gamma-Nb4N3 (space group No. 139) was studied in LDA, where its net magnetization equals 0.00 μB per atom.

Ba3Pd2Bi3 (space group No. 63) was studied in r2SCAN+rVV10, where its calculated energy gap equals 0.00 eV.

Within r²SCAN, ScHf3N (2 2 1) (space group No. 221) is found to have an E_surf of 1.95 J/m^2.

Na2HgO2 (space group No. 139) was studied in HSE06, where its calculated energy gap equals 3.07 eV.

Na3CuSe2 (space group R-3c) was studied in HSE06, where its calculated lowest direct bandgap equals 3.58 eV.

An interstitial zinc atom in stannite Cu2HgSnSe4 was studied in the study of a defect (r2SCAN, against HSE06's band edges), where its ΔHf of the defect at EF = E_VBM + Eg/2 in its most favorable growth limit equals 1.39 eV and its interstitial formation energy at mid-gap (elemental reference) equals 0.22 eV.

CsPrSe2 (space group No. 166) was studied in r2SCAN+rVV10, where its average volume per atom equals 34.8 Å³/atom.

A neutral Te vacancy in SrGa2Te4 (space group Cccm) was studied in r2SCAN+rVV10, where its vacancy-induced change in total magnetic moment equals 0.00 μ_B.

Within r²SCAN, Sr3Ru4Ge4 (space group No. 217) is found to have a ΔEf of -0.51 eV per atom.

MgTiNi2Sb2 (space group No. 122) was studied in r2SCAN+rVV10, where its calculated density equals 6.87 g cm⁻³, its energy above the convex hull of competing phases equals -72 meV atom⁻¹ and its cohesive energy (E_coh) equals 4.31 eV per atom.

ScAgAl5 (1 1 2) (space group No. 123) was studied in r²SCAN, where its E_surf equals 0.92 J/m^2.

Ca3Bi2Ge3O12 (space group No. 230) was studied in r²SCAN, where its net magnetization equals 0.00 μB per atom.

Rh3BiH (2 1 1) (space group No. 221) was studied in r²SCAN, where its E_surf equals 1.50 J/m^2.

Co8Rh15ZrS32 (space group No. 8) was studied in r²SCAN, where its average volume per atom equals 17.1 Å³/atom.

PrScSi (space group No. 139) was studied in r2SCAN+rVV10, where its average volume per atom equals 24.7 Å³/atom.

Within RPBE, Ti3Mo3B4 (1 0 0) (space group No. 38) (slab: large) is found to have an oxygen adsorption energy calculated with the RPBE functional of -2.491 eV.